With r²SCAN+rVV10, we obtain for InSe on HfSe3 an interfacial binding energy (Eb) of 14.1 meV Å⁻², a van der Waals gap of 3.51 Å and an interface dipole barrier of 0.0273 eV. With r²SCAN+rVV10, we obtain for a bilayer with AlOCl on top of GaGeTe an interfacial binding energy (Eb) of 10.7 meV Å⁻², a van der Waals gap of 3.62 Å and an interface dipole barrier of -0.0738 eV. With r²SCAN+rVV10, we obtain for a bilayer with MoS2 on top of SnSe2 an interfacial binding energy (Eb) of 15.1 meV Å⁻², a van der Waals gap of 3.44 Å and an interface dipole barrier of 0.0382 eV. Calculations on a bilayer with MgI2 on top of SnS with r²SCAN+rVV10 yield an interfacial binding energy (Eb) of 11.5 meV Å⁻², a van der Waals gap of 3.86 Å and an interface dipole barrier of -0.128 eV.